First-principles data

compound & method & lattice parameter along the a axis [Å] & c-axis lattice parameter [Å] & density ρ [g/cm³] & average nearest-neighbor distance ⟨dNN⟩ [Å] \\
\hline
scheelite-type gadolinium arsenate & DFT-PBEsol & 5.033 & 11.28 & 6.881 & 1.817 \\